{"compound": "Ga vacancy near the interface of Al2O3 on GaN(0001)", "system": "GaN side of interface 2, the N-face (000-1) of GaN facing Al2O3, 4.2 Å in, 4 N neighbours", "method": "TASK", "remark": "one site in one model; shallow levels aren't counted; the defect moves or rebonds away from this site; includes a wider rearrangement of the stack", "equilibrium charge state with E_F = E_VBM of GaN [e]": 3, "q (E_F at GaN CBM) [e]": -3}